DFT results

- Ag8As6Ba4BiSn (space group I-42m): optPBE-vdW (remark: doubtful: it includes the strain energy of another functional's geometry) ΔE_mix vs. P-4m2 Ba2Ag4BiAs3 and P-4m2 Ba2Ag4SnAs3 2.110 meV/atom